DFT results

a hydrogen-like model (on r2SCAN+rVV10's band mass) run on Zn4InAsSe4 (space group R3m), Cu on Zn's site (remark: a hydrogen-like estimate) finished: Cu acceptor level above the valence band maximum = 0.06 eV, deepest defect level measured from the nearest band edge = 0.06 eV
a hydrogen-like model (on r2SCAN+rVV10's band mass) run on PtGe2Te2I2Br2 (space group P-3m1, no. 164), copper replacing germanium (remark: a hydrogen-like estimate) finished: Cu acceptor level above the valence band maximum = 0.03 eV, deepest defect level measured from the nearest band edge = 0.03 eV